DFT results

We ran r²SCAN on tetragonal Mn3Ni12Sb (P4/mmm) and found that its cell volume per atom is 11.6 Å³/atom.

We ran r2SCANh on monoclinic AgZnInSe3 (Cm) and found that its cell volume per atom is 26.1 Å³/atom.

When damiaoite (PtIn2) is calculated with r2SCAN+rVV10, the volumetric mass density is 10.89 g/cm³, the cohesive energy is 4.39 eV/atom and the DOS at the Fermi level is 0.361 per eV per atom. Measurements on PtIn2 (Fm-3m) find a density of 10.94 g/cm³ (damiaoite).

When interstitial Ni in In4GeSe4 (Pa-3) is calculated with r2SCAN, against HSE06's band edges, the donor ionization energy ΔE_D from the conduction band edge is 0.53 eV and the depth ΔE of the deepest defect level from the closer of E_c and E_v is 0.53 eV.

When tetragonal Fe2Al3 (I4/mmm) is calculated with GGA-PBEsol, the theoretical bandgap energy is 0.00 eV.

When hexagonal Pd2TlTe (P-6m2) is calculated with r2SCAN+rVV10, the cell volume per atom is 21.1 Å³/atom.

We ran r2SCAN+U on triclinic Sc7Cr8RhTe8O48 (P-1) and found that its shear modulus G is 99 GPa and its modulus of elasticity is 252 GPa.

We ran r²SCAN on NbRu6Ga5 (Cmmm) and found that its cell volume per atom is 13.8 Å³/atom.

When orthorhombic BaZn2O3 (Immm) is calculated with a learned potential, on slabs that it relaxed and DFT didn't, the Wulff-averaged surface energy from slabs optimized by a machine learning interatomic potential without DFT relaxation is 1.08 J/m2, the percentage area of the dominant form in the equilibrium habit, from slabs optimised with a machine-learned interatomic potential and not DFT is 17 %, the Wulff shape flatness (MLIP-relaxed slabs, no DFT relaxation) is 1.19, the Wulff shape elongation (MLIP-relaxed slabs, no DFT relaxation) is 1.02 and the sphericity of the equilibrium crystal shape from slabs relaxed with a machine-learning potential rather than DFT is 0.97.

When 2H delafossite CuAlO2 is calculated with r²SCAN, the ΔE for the lowest-energy site swap of two unlike atoms is 5.27 eV.

When tetragonal Cr8ZrTi7F48 (I4/mmm) is calculated with r2SCAN+U, the volumetric mass density is 2.89 g/cm³ and the signed distance to the hull of all other phases (positive above) is 75 meV atom⁻¹.

When tetragonal LaCuOSe (P4/nmm) is calculated with r²SCAN, the volumetric mass density is 6.81 g/cm³, the signed distance to the hull of all other phases (positive above) is -41 meV atom⁻¹ and the cohesive energy is 5.52 eV/atom.

We ran r²SCAN on orthorhombic TcFe3Ga2 (Cmmm) and found that its bulk modulus K is 160 GPa.

We ran learned potential, on a structure that it relaxed and DFT didn't on a tetragonal V2Fe3Pt3(001) slab (P4/mmm) (slab: large) and found that its E_ads(O) from an ML potential on its own relaxed geometry without DFT relaxation is -1.09 eV.

We ran r²SCAN on orthorhombic NaRu2O4 (Pnma) and found that its enthalpy of formation is -1.29 eV/atom.

When a monoclinic K2Hf3Se6(10-1) slab (C2/m) is calculated with r²SCAN, the E_surf is 0.32 J/m2.